| crystal | space group | case | theory | result |
|---|---|---|---|---|
| MgPTe3 | C2/m, monoclinic | 600 K | r2SCAN+rVV10 | single-grain lattice thermal conductivity κl (a axis, 100 nm grain) 1.2 W/mK; lattice thermal conductivity along the b axis within a single 100 nm grain 1.1 W/mK; c-axis κph within one 100 nm crystallite 0.33 W/mK |
| MgBeSi2As4 | I-4 | - | r2SCAN + SOC | intrinsic Seebeck coefficient along the a axis at 900 K -247 μV/K; c-axis Seebeck coefficient αc (undoped, T = 900 K) -85 μV/K |
| BiMgO3 | R3 | electrons | HSE06 + SOC | (PF/τ)_max (300 K) 4.3 ×10¹⁰ W/(m K² s); (PF/τ)_max (600 K) 11 ×10¹⁰ W/(m K² s); (PF/τ)_max (900 K) 19 ×10¹⁰ W/(m K² s) |
| ZrHf7O16 | I-4m2, tetragonal | - | r2SCAN meta-GGA | average on-site force constant of Hf 340 N/m; average on-site force constant of Zr 332 N/m; average on-site force constant of O 230 N/m |